Calculated properties

Q: What does r²SCAN+rVV10 give for cubic La8CuTe7 (space group Fm-3m)?
A: The volume is 33.2 Å³/atom.

Task: estimate the HSE06 result for NaSrBO3 (space group P21/c).
Answer: computed least direct gap 5.68 eV and computed band gap with spin-orbit coupling 5.68 eV

Q: What does HSE06 give for rhombohedral Ca3Mn2O5 (space group R-3m)?
A: The computed least direct gap is 4.15 eV, the density is 4.11 g/cm³ and the energy above competing phases is 38 meV/atom.

Task: estimate the HSE06 result for orthorhombic SrTe2O7 (space group Imma).
Answer: computed band gap 2.78 eV